Computed values

Crystal	Symmetry	Case	Method	Remark	Result
Zr5Si4	P63/mcm	Ge incorporated on the Si sublattice (GeSi) (13-fold site), 1/16 substitution	MACE-MPA-0 (machine-learned potential)	-	ΔE_sub -0.07 eV
Pd2AuSn	P4/mmm	neutral Pd-on-Sn antisite, 32-atom cell	optPBE-vdW	-	density of states within about 0.4 eV of the Fermi energy 0.439 states/eV per atom
L12 PtNi3	Pm-3m	Cu incorporated on the Ni sublattice (CuNi), 1/24 substitution	HSE06	doubtful: the cell isn't fully relaxed	density of states within about 0.4 eV of the Fermi energy 0.376 states/eV per atom; degree of spin polarisation around EF -56.85 %; total magnetization of the cell 24.7 μB; maximum local spin moment 1.211 μB
LaFeCoB2	I-4m2	neutral La vacancy, 25-atom cell, from the pure elements	PBEsol	-	ΔEf 4.14 eV
CdSnO2	Pm	neutral Cd vacancy defect (VCd) (site 3 of 3), supercell size: 24 atoms, reference: pure elements	MACE-MPA-0 (machine-learned potential)	doubtful: it includes the strain energy of another functional's geometry	ΔEf 0.70 eV
BaMnAs2O8	C2/m	(100) surface plane, t_film = 8.1 Å	r2SCAN	not the ground state	maximum local spin moment 2.231 μB
Sc8As4S3	C2/m	In incorporated on the Sc sublattice (InSc) (next to 3 As and 2 S), doped with 6.25% indium	r2SCAN	-	a-axis lattice constant 10.69 Å; unit-cell parameter b 10.63 Å; lattice parameter c 7.556 Å; mean dopant–neighbour distance over the 5 closest atoms 2.966 Å; ΔV_atom/V_atom 1.518 %
LaRh2Si2N	I4/mmm	(100) surface plane, t_film = 4.0 Å	HSE12s	doubtful: it includes the strain energy of another functional's geometry	specific surface energy 1.71 J/m^2
Cu4CaCdSi2Te8	Amm2	-	PBEsol	-	formation energy per atom -0.24 eV per atom
Nb2NiGe2	C2/m	-	HSE06	-	density of states within about 0.2 eV of the Fermi energy 0.180 states/eV per atom
Sc2VRh5B2	P4/mbm	Zr incorporated on the vanadium sublattice (Zr_V), 1/4 substitution	r2SCAN+rVV10	-	density of states within about 0.4 eV of the Fermi energy 0.374 states/eV per atom; degree of spin polarisation around EF 32.25 %; total magnetization of the cell 4.564 μB; maximum local spin moment 1.557 μB
BaSr2Au6	P6/mmm	(10-10) surface plane, t_film = 7.1 Å	N12	-	workfunction 3.22 eV
P4N6O	Pnnm	Ge incorporated on the P sublattice (GeP) (next to 4 N), 1/16 substitution	r2SCAN	doubtful	ΔE_sub 3.59 eV
CuTeSe	P213	(001) surface, 6.3 Å film	BLYP	-	density of states within about 0.2 eV of the Fermi energy 0.847 states/eV per atom
Ca2Pd2Bi	P4/mbm	-	r2SCAN+rVV10+SOC	-	formation energy per atom -0.70 eV per atom
Ga4AlAs5	I-4	(100) surface plane, t_film = 4.5 Å	PBEsol	-	specific surface energy 1.10 J/m^2